* amorphous Al2O3 on bixbyite In2O3(001), O atom (bonded to 3 Al at 1.82 to 1.93 Å; 2.8 Å from the defect's centre; 4.6 Å into the amorphous Al2O3 from the interface) at an O vacancy (charge 0; 1.9 Å into the amorphous Al2O3 from the interface) in a stack: r2SCAN ΔSCF on HSE06 geometries (remark: atoms' shifts narrowly missed their lab check; one small model of the interface; includes this model's interface dipole) core-level O 1s binding-energy shift (relative to the mean line inside the bixbyite In2O3 without the defect) 1.29 eV
* gaseous Sc(NH2)3, name: triamidoscandium: binary-encounter-Bethe (BEB) theory on G0W0 levels//ωB97X-D3(BJ) (remark: not checked against measurements) total electron ionization cross section at 70 eV 13.1 Å², total electron ionization cross section at 100 eV 12.8 Å², total electron ionization cross section at 200 eV 10.2 Å², total electron ionization cross section at 500 eV 6.06 Å², total electron ionization cross section at 1000 eV 3.68 Å²
* amorphous In-Zn-O with In:Zn = 5:1, O atom (neighbours Zn at 2.04 Å (which has 4 O), In at 2.07 Å (5 O), In at 2.16 Å (6 O), In at 2.52 Å (6 O); 2.38 Å from the defect) at an O vacancy (charge +2; the missing O was bonded to 4 In; nearest metals In at 2.4 Å, In at 2.4 Å, In at 2.5 Å, In at 2.6 Å and Zn at 3.7 Å): LAK on r2SCAN geometries (remark: such values missed their lab check; a learned potential made the glass; the sign means little, as η is near 1) ¹⁷O quadrupole coupling constant (C_Q) -2.77 MHz, asymmetry parameter η of the electric field gradient tensor 0.91
* bare Pt(111), ordered monolayer of the phosphonic acid C4H11O3P (R-PO(OH)2 → RPO3H* + ½ H2, R = butyl), 4.28 molecules per nm², 2 per cell: BEEF-vdW on rev-vdW-DF2 geometries (remark: this kind of calculation missed its lab check; such changes were mostly too negative) ΔWF upon coating -1.90 eV